Computed values

Calculations on SiBrCl3* → SiBrCl2* + Cl* on C49 TiSi2(021) (Si-terminated, a < c < b setting) with rev-vdW-DF2 yield a length of the breaking Cl-Si bond in the transition state of 2.28 Å, an imaginary frequency of the transition state (magnitude, rigid slab) of 76 cm-1, a q_ads(TS), net Bader charge of -0.39 e and a zero-point energy correction to the forward activation energy of -0.03 eV.